With harmonic transition-state theory on optB88-vdW//rev-vdW-DF2, we obtain for the reaction acac* + H2O2* → Hacac* + OOH* on Pt(111) (Hacac: acetylacetone (enol), acac: acetylacetonate) (remark: the same calculation in rev-vdW-DF2 missed its lab check on barriers) a log10(k_rev/s⁻¹) at 300 °C, per site at unit coverages of 13.1. Calculations on the reaction Mo(acac)3* → Mo(acac)2* + acac* on Mo(110) precovered with 8.0 CO per nm² (1.75 nm² cell, acac: acetylacetonate) with rev-vdW-DF2 (remark: a lower path may have been missed) yield a transition-state Mo–O bond length for the bond being broken of 2.75 Å, a TS imaginary mode frequency with a frozen slab (absolute value) of 103 cm^-1, a net Bader charge of the adsorbate at the transition state of -0.77 e and a zero-point vibrational energy correction to the forward reaction barrier of -0.04 eV. With r2SCAN + one-dimensional multiphonon theory with HSE06 coupling, we obtain for interstitial arsenic (As_i) in zinc-blende GaAs in F-43m (total magnetic moment 0 μB for q = +1 and 1 μB for q = 0, metastable configuration at q = +1) (remark: such values missed their lab check badly, and real capture can be far faster) a σp(T = 300 K) for direct multiphonon capture of a hole at a defect of charge 0 of 2.9e-17 cm². With TASK, we obtain for Ga vacancy near the interface of coherently strained Al0.5Ga0.5N on GaN(0001) (depth 4.1 Å in Al0.5Ga0.5N from interface 1, GaN Ga-face (0001) contacting Al0.5Ga0.5N, bonded to 4 N) (remark: one site in one model; the defect moves or rebonds away from this site; not converged with the cell's size; the same calculation in HSE06 missed its lab check) a Hubbard U of the defect level, U_eff, with q = +3 as the middle charge state of 0.96 eV. With r2SCAN ΔSCF on r2SCAN+rVV10 geometries, we obtain for a Cl atom (bonded to Zr, and to Hf of the surface; one of 2 alike) of intact adsorbed ZrCl4 on fluorinated monoclinic HfO2(001), with 7.6 bridging F per nm² (coverage 0.95 per nm²) (remark: not checked against measurements; one of several forms of this termination; the surface is metastable, as it has a lower form) a ΔBE(Cl 2p3/2) vs. Cl bonded to Zr in ZrCl4(g) of -1.32 eV, an initial-state component of the Cl 2p3/2 binding energy shift with respect to Cl bound to Zr in gaseous ZrCl4 of -0.22 eV and a final-state term of ΔBE(Cl 2p3/2) vs. gas-phase ZrCl4 (reference Cl bonded to Zr) of -1.10 eV. Calculations on the reaction Ta-N + H2S → Ta-SH + H-N of one molecule with one Ta-N bond in Ta3N5 (amorphous) (reaction at one typical 2.09 Å bond, where the attacked Ta has 5 N ligands and the departing N binds 4 Ta at 97°, 99° and 148° to that bond) with PBE0-D3(BJ) on r2SCAN+rVV10 geometries (remark: a learned potential made the glass; the attacked bond doesn't fully break) yield a calculated band gap Eg at Γ for the transition structure of 2.94 eV and a calculated supercell band gap at Γ in the product state of 2.88 eV. Calculations on ZnO (space group P6_3mc) doped with 5.9×10²⁰ cm⁻³ of Ti replacing 1.39% of the Zn atoms (neutral dopants in a periodic supercell, undoped r2SCAN lattice parameters, without SOC) with LAK on r2SCAN geometries (remark: not checked against measurements) yield a band centre of the second-lowest Ti d impurity band in the conduction band above the VBM of 2.95 eV, a bottom of the second Ti d level from the bottom in the conduction band, referenced to the valence band maximum of 2.94 eV, a highest energy of the second Ti d-like level from the bottom in the conduction band above the top of the valence band of 3.01 eV, a fractional occupation of the second-lowest Ti d level in the CB of 0.0 % and a second-lowest Ti d conduction-band level weight on Ti of 79 %. Calculations on interstitial H near the interface of amorphous ZrO2 on amorphous Al2O3 (4.2 Å into the amorphous ZrO2 from interface 2, bonded to 1 O at charge +1, bonded to 2 Zr at charge -2) with DFT (r2SCAN) (remark: one site in one model; the H stays a proton, with its electrons on the stack's own atoms; the same calculation in HSE06 missed its lab check) yield a Hubbard U of the defect level, U_eff, with q = 0 as the middle charge state of -1.99 eV and a Hubbard U of the defect level, U_eff, with q = -1 as the middle charge state of 2.18 eV. With DFT (r2SCAN), we obtain for interstitial Ar in TaN in P-6m2 (most stable site, Ar takes a site of N and pushes that atom out, Ar next to 6 Ta and 4 N, host N displaced off the lattice sites) (remark: rough, from a coarse k-mesh) a defect relaxation volume of 21.5 Å3. Calculations on In-As cleavage by aqueous acetic acid in an In(OH)2(H2O)-AsH2 cluster representing InAs (3 extra explicit H2O, [etchant] = 1 M, incoming ligand coordinates to the metal first) with LC-ωPBE-D3(BJ)/SMD//B3LYP-D4 (remark: this method missed its lab check; the change with temperature is unreliable; the metal has fewer neighbors than in many solids, so may react far more easily than its film; the metal may hold too few waters; ωB97M-V's barriers on metals are below measured ones) yield a log10 of the Eyring rate constant per bond (s⁻¹) at 80 °C and 1 M etchant of 0.3. Calculations on a single Cl atom adsorbed on clean RuAl(110) with rev-vdW-DF2 (remark: the same calculation in r2SCAN+rVV10 missed its lab check on barriers) yield a lowest-barrier direction's hop activation energy of 0.216 eV. With optB86b-vdW, we obtain for an antiparallel CdCl2/ZrSe2 heterobilayer (CdCl2 on top) in AbC CbA stacking (stacking notation starts at the bottom, capitals mark anions, common in-plane lattice imposed on the layers) (remark: not checked against measurements; sensitive to the choice of valence shells) a ΔE vs. AbC AcB stacking of 67.38 meV per unit cell and a spacing of the atomic planes bounding the van der Waals gap of 3.622 Å. With PW6B95-D3(BJ)//ωB97X-D3(BJ), we obtain for an intermediate of the gas-phase protolysis Ru(Me-amd)2(CO)2 + HI → Ru(Me-amd)I(CO)2 + HMe-amd (singlet, whose only reacting bonds are the old Ru-N and the new H-N; HMe-amd: N,N'-dimethylacetamidine, Me-amd: N,N'-dimethylacetamidinate) (remark: not checked against measurements) an enthalpy relative to the separated reactants at 298 K of -58.2 kJ/mol. Calculations on the reaction Ga* + F* + SiBr4(g) → GaBr* + SiFBr3(g) at a top Ga atom (originally bonded to 6 F) on hexacoordinate site on the (01-12) face of GaF3 (simulation cell with a 2.01 nm² cross-section parallel to the surface) with r2SCAN+rVV10 (remark: not checked against measurements) yield a reaction energy ΔE for taking up the ligand of -0.87 eV. Calculations on a zinc–manganese defect pair (ZnGa–MnGa) in wurtzite GaN (charge +1, spin 1, about Cs symmetry, nucleus: Ga with 4 N at 1.93 to 2.03 Å, 3.2 Å from the atom with the most spin) with DD-PBE0 on HSE06 geometries (remark: the isotropic part lacks core polarization) yield an A_iso(⁶⁹Ga) of 22.4 MHz and a ⁶⁹Ga anisotropic hyperfine parameter b (A∥ = a + 2b) of 1.64 MHz. With PBEsol on HSE06 geometries, we obtain for vanadium replacing indium in c-In2O3 (charge +1, spin 1/2, on the In site with 6 O at a mean 2.19 Å, about C2 symmetry, nucleus: In with 6 O at 2.11 to 2.26 Å, 3.83 Å from the atom with the most spin, mean of 2 alike) (remark: the isotropic part lacks core polarization) a ¹¹⁵In isotropic hyperfine constant of 70.8 MHz and a ¹¹⁵In dipolar hyperfine coupling T (A∥ = A_iso + 2T) of 0.64 MHz. Calculations on a free-standing SnO2(101) thin film (rutile, P42/mnm, 3 cation layers) (clean slab) with r2SCAN+rVV10 (remark: not checked against measurements; the k-mesh can miss a band edge) yield a mean electron affinity χ of the two faces, referenced to the bulk conduction band minimum of 6.14 eV. Calculations on interstitial C in zinc-blende BP in F-43m (neutral, 1e20 defects/cm³) with r2SCAN + T-matrix and Boltzmann transport (remark: this method missed its lab check) yield a lattice thermal conductivity reduction at 300 K of 71 % and an excess thermal resistivity at 300 K of 5.2 m K/kW. Calculations on Ce-doped polar orthorhombic ZrO2 (Pca2₁) with Ce on 12.5% of cation sites (film orientation (001), biaxial strain -2%, one Zr28Ce4O64 SQS, switching path: uniform, via tetragonal) with HSE06 on r2SCAN+rVV10 geometries (remark: not checked against measurements) yield a polarization switching barrier of 22.9 meV per formula unit. With optB86b-vdW on r2SCAN geometries, we obtain for Cr_i diffusion in tetragonal Ta in P42/mnm (remark: not checked against measurements; activation energies built on it missed their lab check) an energy barrier for migration parallel to [001] of 1.24 eV and a migration barrier in all three dimensions of 1.37 eV. Calculations on the gas-phase ligand exchange TaBr5 + BCl3 → TaBr4Cl + BBrCl2 with PW6B95-D3(BJ)//ωB97X-D3(BJ) (remark: not checked against measurements) yield an enthalpy change of the reaction at 298 K of 10.4 kJ/mol. Calculations on acidic hydrolytic scission of Si-H in the SiGe cluster model Si(GeH3)3-H by H3O⁺ in water (with 3 extra water molecules treated explicitly, 1 mol L⁻¹ etchant, direct pathway involving no adduct) with ωB97M-V/C-PCM//B3LYP-D4 (remark: this method missed its lab check; probably too high, as the hydronium must stay beside the bond) yield an activation free energy at 25 °C (largest rise from the reactants or any earlier minimum) of 158.6 kJ/mol and a log10 of the Eyring rate constant per bond (s⁻¹) at 25 °C and 1 M etchant of -15.0. With DFT (r2SCAN), we obtain for BP (F-43m) with Ge on 6.25% of the P sites (2.7×10²¹ cm⁻³) (periodic array of neutral dopants, at the undoped r2SCAN lattice, no spin-orbit coupling) (remark: not checked against measurements) a ΔE on doping of the lowest split VBM level of -1.308 eV, a spectral weight in the lowest-energy level arising from valence band edge splitting of 8 %, a dopant-induced energy shift of the second-lowest-lying state split from the valence-band edge of 0.310 eV and a VBM spectral weight (second split component from the bottom) of 90 %. Calculations on gallium diffusion by exchange with a vacancy in cubic Al in Fm-3m (Al-site substitutional–vacancy pair, vacancy also on the Al site) with DFT (r2SCAN) (remark: not checked against measurements) yield a migration barrier in all three dimensions of 0.78 eV, a highest saddle-point energy for solute jumps, relative to the most stable solute–vacancy pair of 0.45 eV and a solute–vacancy binding enthalpy at 0 K (positive when the pair is bound) of 0.10 eV.